DFT results

compound; system; theory; result
first transition state in the aqueous cleavage of the Ge-O bond of Ge(OH)F2-OSiH3 (a cluster model of SiGe's oxide) by acid hydrolysis with H3O⁺; "3 further explicit waters, etchant at 1 mol/L, associative path; at this point: Ge-O forms"; B3LYP-D4/C-PCM; "Ge–O distance to the leaving group 1.755 angstrom; absolute value of the imaginary frequency 79 cm^-1; germanium–oxygen separation along the forming bond 2.795 angstrom; angle between the forming bond and the leaving-group bond 80 deg"
the third transition state in the aqueous cleavage of the Ge-O bond of GeF3-OSi(OH)3 (a cluster model of a silicate of Ge) by acid hydrolysis with H3O⁺; "3 further explicit waters, etchant at 1 mol/L, associative path; at this point: H transfer"; B3LYP-D4/C-PCM; "Ge–O distance to the leaving group 1.935 angstrom; absolute value of the imaginary frequency 362 cm^-1"